Within PBEsol, Reuss's bound at 300 K, TmIr3B2 (P6/mmm) is found to have a B_R (300 K, PBEsol) of 260.1 GPa. lithium metaarsenate (LiAsO3) (Pnma, no. 62) was studied in HSE06, where its computed minimum direct band gap equals 3.71 eV. Within r2SCAN, hafnium tritelluride (HfTe3) (Pmmn, no. 59) is found to have a solar absorptance α_s (flat surface) of 56 %, a quasi-static Q_LSPR (−ε_1/ε_2) at 633 nm of 0.00, a reflectance R at λ = 633 nm of 43 % and a luminous transmittance in daylight (10 nm film) of 52 %. Within isotropic Eliashberg theory in PBEsol, Y2BeGe2 (P4/mbm, no. 127) is found to have an isotropic Migdal–Eliashberg critical temperature of 0.1 K. Within r²SCAN+rVV10 with independent particles and HSE06's gap, B2S3 (P-6c2) is found to have a high-frequency dielectric constant ε_∞ in the independent-particle approximation of 4.63, an Abbe value of 7.7, a spread in the absorption edge across light polarizations of 0.33 eV, a theoretical maximum solar cell efficiency for a film 500 nm thick of 7.3 % and an α(589 nm) of 0.00 per μm. Li3YBi2Se2S4 (P-3m1, no. 164) was studied in r²SCAN+D4, where its volume equals 21.7 Å³ per atom. Within r²SCAN+rVV10, NaLiTe (P-6m2, no. 187) is found to have a net magnetic moment μ of 0.00 μ_B/atom. Within r2SCAN, Pd2PtTl3 (Cccm, no. 66) is found to have a net magnetic moment μ of 0.00 μ_B/atom.